Calculated properties

## cubic mercuric telluride (F-43m), -1.6% [110] uniaxial strain
Stillinger-Weber (force field) results
strain-induced change in total energy: 1.109 meV per atom
σ_uniaxial (tensile > 0): -0.656 GPa